| Crystal | Symmetry | System | Theory | Result |
|---|---|---|---|---|
| monoclinic Ga2O3 | - | C–Ga defect pair (C_{O}–Ga_{i}) | DFT-r2SCAN | metastable transition level above valence band (+5/+4) 0.93 eV; metastable transition level above valence band (+4/+3) 0.51 eV; metastable transition level above valence band (+3/+2) 1.08 eV; metastable transition level above valence band (+2/+1) 1.02 eV |
| ilmenite-type SnMgO3 | R-3, no. 148 | Mg monovacancy | r2SCAN with HSE06 band edges | transition level above valence band (-1/-2) 2.14 eV; transition level below conduction band (-1/-2) 2.38 eV |
| monoclinic Cd2K3SbO6 | C2/m, no. 12 | Ba incorporated on the K sublattice, 4g site at (0, 0.32, 0) | r2SCAN with HSE06 band edges | transition level above valence band (+1/0) 3.28 eV; transition level below conduction band (+1/0) 0.05 eV |
| monoclinic LuO2H2Br | P21/m, no. 11 | - | DFT-HSE06 | calculated layer band gap 4.63 eV |
| monoclinic ordered Sc0.25Ga0.75N | Cm, no. 8 | (010) surface, outermost layer ScGa3N4, subsurface ScGa3N4 | DFT-r2SCAN | outer atoms move out from slab middle (Sc) 0.19 Å |
| tetragonal V2MnO4 | I41/a, no. 88 | (101) surface, outermost layer half a layer of V, subsurface Mn | r2SCAN+U | moment within spheres of topmost atoms (V) 1.91 μB; moment within spheres of topmost atoms (Mn) 3.81 μB |
| orthorhombic CrYS3 | Pnma, no. 62 | (100) surface, outermost layer 2 S, subsurface Y, from the bulk band edges | DFT-r2SCAN | electron affinity 5.23 eV |
| Y3GaO | Cmcm | (001) surface, ending in half a plane of O over Y | DFT-r2SCAN | work function 2.65 eV |
| tetragonal Sn8Ba13Si6As22 | I-42m, no. 121 | Al incorporated on the Si sublattice, Wyckoff 8i, at 0.08 0.08 0.6 in direct coordinates | DFT-HSE06 | transition level above valence band (0/-1) 0.03 eV; transition level below conduction band (0/-1) 1.15 eV |
| orthorhombic NiLa2O3F2 | Cccm, no. 66 | (110) surface, outermost layer La, subsurface F, from the bulk band edges | DFT-HSE06 | electron affinity -0.50 eV |
| cubic CoMn | Pm-3m, no. 221 | (110) surface, outermost layer CoMn, subsurface CoMn | DFT-r2SCAN | tensile surface stress averaged over directions -1.5 N/m |
| orthorhombic Ag2SiO3 | P212121, no. 19 | B incorporated on the Si sublattice, assuming phase equilibrium with the bulk decomposition products | r2SCAN with HSE06 band edges | formation energy with Fermi level at valence band top (charge 0) 0.67 eV; formation energy with Fermi level at valence band top (charge -1) 1.64 eV |
| trigonal Bi2PrLi3 | P-3m1, no. 164 | (01-11) surface, outermost layer Li, subsurface Li and Bi | DFT-r2SCAN | work function 2.54 eV |
| BaMn2F6 | P-31m | (11-20) surface, ending in 2 F over F | r2SCAN+U | moment within spheres of topmost atoms (Mn) 4.06 μB |
| tetragonal DyB2C2 | P4/mbm, no. 127 | (001) surface, outermost layer Dy, subsurface B2C2 and, on the other side, outermost layer B2C2, subsurface Dy | DFT-r2SCAN | mean surface energy 1.86 J/m²; mean tensile surface stress averaged over directions 1.7 N/m |
| Ba2MgSi2O7 | C2/c | Si on Mg's site, in the growth that favours it most | r2SCAN with HSE06 band edges | formation energy with Fermi level at valence band top (charge +2) -7.08 eV; formation energy with Fermi level at valence band top (charge +1) -1.91 eV; formation energy with Fermi level at valence band top (charge 0) 2.55 eV; formation energy with Fermi level at valence band top (charge -1) 8.87 eV; formation energy with Fermi level at valence band top (charge -2) 15.06 eV |